| compound | space group | system | functional | result |
|---|---|---|---|---|
| rhombohedral Ca2PtNi3 | R-3m | neutral interstitial C atom, supercell size: 24 atoms | HSE06 | density of states within about 0.4 eV of the Fermi energy 0.455 states/eV per atom |
| tetragonal V2Pd9Bi | P4/mmm | neutral Pd-site vacancy (site 4 of 4), 24-atom supercell, referenced to the pure elements | PBEsol | defect formation energy 1.3 eV |